Relaxed structures from a DFT study of a Si vacancy near the interface of SiO2 on 4H-SiC(1-100)

They can include metastable forms and reference structures, such as a clean host or a free molecule. Learned potentials proposed many of the starting structures, and made any amorphous part.

A periodic cell (C160H8O138Si223, charge -2, net moment 2 μB), relaxed in HSE06:
529
Lattice="12.3112 10.0772 0 -12.3112 10.0772 0 -0.1149 0.7693 25.09" pbc="T T T"
Si -4.684 5.168 0.197
Si 4.532 5.279 0.19
C -4.542 7.074 0.206
C 7.77 7.072 0.211
C -7.699 7.194 0.166
C 1.494 7.186 0.249
C 4.613 7.194 0.166
H -9.27 10.03 0.189
H 3.041 10.029 0.186
Si -4.682 15.244 0.203
Si 4.529 15.358 0.187
Si 1.483 5.295 0.328
Si 1.481 15.371 0.334
C 1.495 17.261 0.255
Si -1.563 5.146 0.365
C -1.565 7.038 0.376
Si -1.56 15.223 0.375
C -1.564 17.114 0.383
Si 3.031 2.786 1.137
C -3.159 4.541 1.138
Si -9.249 7.763 1.146
Si -6.14 7.772 1.067
Si 3.062 7.763 1.144
Si 6.171 7.77 1.07
Si 3.03 12.863 1.135
C -3.156 14.619 1.145
C -6.232 14.655 1.063
C 6.077 14.655 1.059
Si -0.013 2.648 1.173
Si -3.123 2.696 1.242
C -0.011 4.535 1.178
C 3.038 4.68 1.193
Si -3.094 7.758 1.211
Si -0.028 7.761 1.195
Si 9.218 7.756 1.217
C -9.263 9.631 1.212
C -0.074 9.64 1.209
C 3.048 9.631 1.209
C -6.139 9.655 1.177
C -3.116 9.654 1.198
C 6.173 9.655 1.175
C 9.196 9.652 1.198
Si -0.015 12.726 1.177
Si -6.211 12.77 1.157
Si -3.124 12.775 1.247
Si 6.1 12.768 1.152
C -0.008 14.613 1.192
C 3.038 14.756 1.195
Si -0.027 17.837 1.202
C -0.072 19.715 1.212
C 1.532 2.087 2.038
Si -7.715 10.282 2.04
Si 4.597 10.28 2.036
C -7.757 12.18 2.014
C 1.533 12.165 2.039
C 4.554 12.179 2.01
C -1.566 2.08 2.081
Si -10.807 10.272 2.058
Si -4.643 10.269 2.109
Si -1.586 10.265 2.113
Si 1.503 10.272 2.055
Si 7.669 10.266 2.107
Si 10.727 10.263 2.114
C -4.675 12.164 2.082
C -1.566 12.159 2.086
C 7.636 12.163 2.077
Si -6.199 5.218 2.883
Si -3.132 5.213 2.924
Si 6.113 5.217 2.891
C -6.16 7.117 2.86
C -0.027 7.102 2.947
C 3.056 7.139 2.925
C 6.153 7.117 2.862
Si -3.131 15.29 2.933
C 3.057 17.216 2.928
Si -0.03 5.201 2.952
Si 3.047 5.251 2.961
C -3.103 7.109 2.955
Si -0.028 15.278 2.966
Si 3.047 15.329 2.96
C -3.1 17.185 2.961
C -0.023 17.179 2.956
Si -1.568 2.704 3.843
Si 1.516 2.709 3.824
C -4.668 4.595 3.804
C -1.587 4.592 3.815
C 1.504 4.598 3.832
C 4.587 4.602 3.811
Si -4.646 7.738 3.821
Si -1.564 7.733 3.845
Si 1.513 7.747 3.831
Si 7.666 7.734 3.827
Si -7.705 7.755 3.793
Si 4.606 7.75 3.797
C -10.808 9.635 3.83
C -7.713 9.642 3.814
C 1.501 9.637 3.826
C 4.597 9.641 3.81
Si -7.738 12.789 3.812
Si -4.661 12.787 3.845
Si 1.514 12.785 3.824
Si 4.572 12.787 3.805
Si 7.653 12.783 3.837
C -4.663 14.674 3.809
C -1.584 14.67 3.829
C 1.514 14.674 3.848
C 4.588 14.678 3.809
Si 1.515 17.826 3.837
C -4.642 9.625 3.857
C -1.576 9.623 3.863
C 7.671 9.624 3.855
C 10.738 9.621 3.864
Si -1.572 12.783 3.85
Si -1.563 17.808 3.852
Si -0.029 0.186 4.732
C -0.029 2.082 4.71
Si -9.261 10.265 4.71
Si -6.186 10.269 4.722
Si -3.109 10.263 4.747
Si -0.03 10.263 4.73
Si 3.049 10.262 4.705
Si 6.126 10.262 4.718
Si 9.204 10.258 4.746
C -9.267 12.157 4.702
C -6.198 12.16 4.699
C -3.112 12.16 4.727
C -0.028 12.16 4.712
C 3.045 12.159 4.699
C 6.113 12.158 4.691
C 9.2 12.157 4.719
Si -4.654 5.228 5.59
Si -1.58 5.226 5.597
Si 1.498 5.225 5.608
Si 4.586 5.222 5.603
C -7.712 7.124 5.574
C -4.645 7.118 5.59
C -1.571 7.117 5.609
C 1.505 7.123 5.602
C 4.597 7.124 5.574
C 7.669 7.118 5.594
Si -4.659 15.302 5.603
Si -1.583 15.302 5.615
Si 1.504 15.305 5.623
Si 4.588 15.306 5.588
C -1.566 17.193 5.618
C 1.512 17.198 5.612
Si -0.035 2.709 6.486
C -3.113 4.595 6.479
C -0.055 4.597 6.484
C 3.025 4.6 6.465
Si -6.178 7.749 6.477
Si -3.108 7.748 6.495
Si -0.034 7.743 6.503
Si 3.055 7.738 6.485
Si 6.133 7.737 6.487
C -9.265 9.628 6.481
C -6.179 9.631 6.484
C -3.103 9.635 6.509
C -0.034 9.632 6.496
C 3.044 9.633 6.473
C 6.131 9.631 6.48
C 9.212 9.631 6.508
Si -9.264 12.791 6.481
Si -6.196 12.792 6.478
Si -3.113 12.788 6.509
Si -0.039 12.785 6.488
Si 3.041 12.784 6.472
Si 6.123 12.782 6.46
Si 9.207 12.782 6.495
C -6.184 14.676 6.471
C -3.114 14.675 6.499
C -0.043 14.674 6.497
C 3.052 14.675 6.493
C 6.119 14.67 6.462
Si -3.108 17.817 6.504
Si -0.032 17.82 6.51
Si 3.059 17.821 6.487
C -0.031 19.708 6.499
C -7.725 12.142 7.328
C 4.587 12.158 7.318
C 7.661 12.155 7.349
C -1.564 2.088 7.392
C 1.493 2.079 7.351
Si -10.804 10.266 7.378
Si -7.722 10.267 7.36
Si -4.646 10.275 7.383
Si -1.563 10.269 7.399
Si 1.506 10.262 7.374
Si 4.588 10.261 7.352
Si 7.667 10.259 7.378
Si 10.749 10.266 7.4
C -4.655 12.165 7.367
C -1.562 12.167 7.394
C 1.495 12.158 7.351
C -6.169 7.117 8.24
C 6.147 7.115 8.242
Si 6.119 15.303 8.232
Si -3.109 5.23 8.262
Si -0.059 5.225 8.271
Si 3.059 5.214 8.28
C -3.108 7.124 8.265
C -0.047 7.119 8.278
C 3.05 7.119 8.253
Si -6.233 15.292 8.288
Si -3.13 15.304 8.297
Si -0.055 15.303 8.283
Si 3.053 15.302 8.282
C -3.103 17.199 8.274
C -0.037 17.195 8.287
C 3.064 17.196 8.269
C 4.556 4.568 9.035
Si 1.489 2.703 9.123
C -4.661 4.592 9.089
C 1.464 4.588 9.12
Si -7.686 7.742 9.142
Si 1.514 7.738 9.142
Si 4.619 7.713 9.129
C -7.709 9.622 9.122
C -4.639 9.642 9.148
C 1.497 9.629 9.146
C 4.593 9.621 9.103
C 7.68 9.629 9.144
Si -7.722 12.833 9.095
Si 1.485 12.774 9.123
Si 4.592 12.777 9.074
Si 7.66 12.78 9.119
C -4.673 14.685 9.147
C 1.49 14.665 9.143
Si -1.561 2.714 9.184
C -1.596 4.606 9.203
Si -1.584 7.749 9.179
Si 7.667 7.735 9.169
Si -4.642 7.759 9.151
C -10.81 9.627 9.151
C -1.558 9.638 9.171
C 10.757 9.638 9.173
Si -4.669 12.807 9.15
Si -1.567 12.793 9.187
C -1.58 14.683 9.204
C 4.607 14.668 9.159
Si -1.583 17.824 9.186
Si 1.514 17.822 9.152
C -9.266 12.115 9.896
C 3.051 12.121 9.899
C 6.107 12.139 9.949
Si -9.248 10.236 10.001
Si 3.061 10.219 9.999
Si 6.124 10.246 9.995
Si -6.187 10.306 10.01
Si -3.099 10.28 10.044
Si 9.214 10.269 10.045
C -6.21 12.187 10.001
C -3.117 12.155 10.009
C 9.192 12.155 10.012
C -0.018 2.098 10.098
Si -0.025 10.27 10.078
C -0.015 12.175 10.099
Si -0.021 20.349 10.08
Si -4.67 5.234 10.834
Si 1.457 5.231 10.882
C -7.642 7.11 10.921
C -4.634 7.132 10.927
C 1.506 7.123 10.912
C 7.698 7.137 10.945
C 4.67 7.3 10.91
Si -4.707 15.295 10.947
Si 1.489 15.311 10.911
C 1.525 17.202 10.926
Si -1.606 5.255 11.014
C -1.606 7.147 10.981
Si -1.579 15.329 11.011
Si 4.65 15.296 10.97
C -1.589 17.228 10.986
Si -9.259 12.783 11.585
Si 3.036 12.77 11.595
Si 6.067 12.743 11.698
C 3.04 14.66 11.728
C 2.865 4.518 11.768
C -3.204 4.561 11.771
Si 3.108 7.676 11.751
Si -6.136 7.812 11.82
Si -0.03 7.757 11.793
Si 6.185 7.753 11.848
C -9.229 9.569 11.782
C 3.063 9.569 11.78
C -6.17 9.677 11.759
C -3.088 9.686 11.829
C 6.147 9.668 11.765
C 9.23 9.696 11.835
Si -3.104 12.767 11.78
Si 9.208 12.76 11.783
Si -6.234 12.886 11.772
C -3.122 14.646 11.791
C 6.203 14.619 11.841
Si -0.026 17.837 11.8
Si 3.117 17.779 11.764
Si -0.005 2.755 11.915
C -0.074 4.65 11.918
Si -3.137 7.818 11.86
C -0.021 9.623 11.873
Si -0.013 12.829 11.915
C -0.024 14.725 11.918
Si -3.134 17.891 11.866
C -0.012 19.701 11.876
C -5.945 14.642 12.071
C 1.615 2.041 12.646
Si -7.711 10.303 12.638
Si 4.591 10.263 12.631
C 1.615 12.128 12.639
C -7.797 12.177 12.583
C 4.514 12.162 12.573
C 7.603 12.195 12.625
C -1.574 2.088 12.7
Si -10.732 10.224 12.675
Si 1.568 10.222 12.671
Si -4.658 10.335 12.666
Si 7.652 10.325 12.665
C -4.683 12.176 12.659
C -1.569 12.158 12.698
Si -1.551 10.292 12.777
Si 10.769 10.295 12.777
O -3.625 4.935 13.128
O 3.292 6.929 13.204
O -3.399 14.948 13.199
O 3.288 16.998 13.214
O -0.076 7.104 13.295
O -0.069 17.175 13.302
Si 3.03 5.333 13.39
O -5.924 7.488 13.447
Si 2.991 15.41 13.428
O 6.393 7.516 13.491
O -3.338 7.552 13.491
Si 7.146 14.516 13.497
O -3.328 17.643 13.502
Si 0.112 5.509 13.597
Si -4.965 14.465 13.58
Si 0.088 15.58 13.602
H -1.639 2.479 13.723
H -1.655 12.552 13.719
O 2.109 2.509 13.932
O 2.122 12.602 13.921
O -4.828 12.84 13.948
O 7.309 12.908 13.863
H -7.682 9.828 14.038
H 4.615 9.83 14.043
Si -8.56 12.865 14.097
Si 3.762 12.853 14.098
O 1.594 5.271 14.164
O -10.57 9.698 14.204
O -4.697 9.706 14.178
O 1.72 9.72 14.208
O 7.636 9.73 14.187
O 1.572 15.328 14.181
O 4.005 4.403 14.313
Si -4.652 8.087 14.312
Si 7.674 8.1 14.333
O 3.999 14.477 14.307
O -1.486 9.833 14.359
O 10.846 9.841 14.357
O -5.691 5.107 14.838
O -0.885 5.103 14.811
O -0.893 15.166 14.815
O -5.424 15.153 14.964
O -8.144 12.164 15.473
O 4.192 12.169 15.473
Si 1.765 8.997 15.643
Si 1.785 19.077 15.649
O 2.79 7.738 15.734
O 2.815 17.817 15.744
O -4.652 7.811 15.912
O 7.698 7.835 15.935
Si -1.123 9.413 15.88
Si -1.091 19.51 15.878
O 0.241 8.531 15.958
O 0.261 18.609 15.961
Si -0.935 4.697 16.368
O 5.086 6.394 16.38
Si -0.994 14.747 16.364
Si -6.156 15.239 16.383
Si 6.115 15.229 16.363
O -1.254 3.113 16.463
O -7.212 6.412 16.473
O -1.291 13.158 16.451
O -2.35 8.671 16.599
O -2.319 18.797 16.616
O -10 10.095 16.736
O 2.296 10.093 16.728
Si -8.303 7.53 16.829
Si 4.011 7.51 16.787
O -0.806 10.683 16.812
O 11.566 10.716 16.78
Si -8.087 12.922 16.892
Si 4.191 12.917 16.903
O -6.79 13.85 16.922
O 5.474 13.871 16.961
O 2.997 3.872 17.13
O -2.15 5.452 17.106
O -7.661 9.024 17.091
O 4.641 9.014 17.053
O 2.941 13.924 17.101
O -2.246 15.487 17.051
O 0.483 4.941 17.151
O -4.857 5.233 17.216
Si -3.804 8.346 17.219
Si 8.548 8.367 17.239
O 0.414 14.993 17.174
Si -0.574 2.047 17.466
Si -0.619 12.104 17.471
O -4.987 15.433 17.452
O 0.97 2.44 17.727
Si 3.611 10.137 17.681
Si -8.693 10.159 17.699
O 0.93 12.49 17.721
Si 1.568 3.94 17.847
Si 1.519 13.994 17.843
O 4.19 11.638 17.905
O -8.097 11.651 17.91
Si -3.501 5.524 17.988
O -4.522 9.629 17.964
O 7.8 9.641 17.974
Si -3.523 15.628 18.036
O 3.309 7.088 18.195
O 3.273 17.193 18.22
O -3.647 7.13 18.317
O -3.553 17.246 18.347
O -1.246 2.135 18.927
O -1.276 12.224 18.936
O -3.433 4.368 19.143
O -9.099 9.614 19.175
O 3.219 9.584 19.156
O -3.392 14.453 19.172
O 1.826 4.345 19.389
O 1.81 14.398 19.38
Si -8.966 8.039 19.548
Si 3.357 8.008 19.526
Si -4.291 10.207 19.495
Si 8.019 10.21 19.507
O -2.722 9.795 19.639
O 9.589 9.813 19.656
O -4.418 11.869 19.78
O 7.883 11.872 19.789
O -7.495 7.788 20.157
O 4.821 7.771 20.157
Si -3.749 13.334 20.319
Si 8.556 13.336 20.31
O 2.091 7.62 20.429
O -0.605 8.177 20.356
O -0.606 18.263 20.367
Si -1.022 2.176 20.528
O -5.299 9.324 20.471
O 7.009 9.322 20.475
Si -1.033 12.25 20.535
O 2.089 17.724 20.459
Si -1.633 9.385 20.754
Si -1.634 19.47 20.767
Si 1.215 4.353 20.88
Si 1.207 14.427 20.876
O 0.198 3.105 21.018
O 0.186 13.183 21.023
O -2.403 2.808 21.079
O 0.409 5.757 21.063
Si 0.632 7.363 21.062
Si -6.204 8.083 21.075
Si 6.108 8.075 21.075
O -0.774 10.733 21.05
O 11.535 10.741 21.065
O -2.411 12.868 21.106
O 0.412 15.838 21.051
Si 0.627 17.445 21.073
O -5.385 6.69 21.255
O 6.936 6.688 21.26
O -4.528 14.267 21.438
O 7.785 14.272 21.431
O 2.436 4.153 21.96
O -2.619 8.977 21.959
O 9.69 8.975 21.967
O 2.428 14.233 21.957
Si -4.514 5.657 22.168
Si -4.511 15.729 22.174
O -3.076 6.435 22.353
O -3.072 16.507 22.362
O -6.825 8.364 22.533
O 5.485 8.358 22.532
O 0.653 7.915 22.567
O 0.642 17.98 22.584
Si -2.932 7.894 23.081
O -9.372 8.984 23.142
O 2.942 8.99 23.141
Si -2.931 17.967 23.088
Si 2.744 4.515 23.508
Si 2.737 14.593 23.507
Si -7.834 8.94 23.632
Si 4.48 8.937 23.632
O -4.994 5.474 23.718
Si 1.412 8.801 23.661
O -11.549 10.303 23.706
O 0.761 10.307 23.703
O -4.992 15.549 23.724
Si 1.41 18.874 23.667
O 4.093 5.424 23.768
O -7.338 10.501 23.759
O 4.977 10.498 23.756
O 4.086 15.503 23.766
O 1.46 5.428 23.918
O -4.303 8.238 23.922
O 8.008 8.236 23.927
O -1.819 10.949 23.916
O 10.494 10.945 23.917
O -4.662 10.981 23.884
O 7.652 10.978 23.883
O 1.453 15.503 23.924
H -1.633 5.505 24.043
O -1.658 8.112 24.061
H -1.621 15.58 24.053
O -1.658 18.189 24.069
Si -0.33 1.036 24.589
O 2.859 3.269 24.578
Si -0.331 11.116 24.588
Si -6.135 11.199 24.58
Si 6.178 11.196 24.578
Si -3.24 11.287 24.628
Si 9.072 11.284 24.628
O 2.857 13.347 24.576
O -0.094 2.652 24.783
O -0.096 12.733 24.786
O -6.348 12.805 24.766
O 5.964 12.803 24.762
O -3.228 12.907 24.835
O 9.083 12.904 24.831
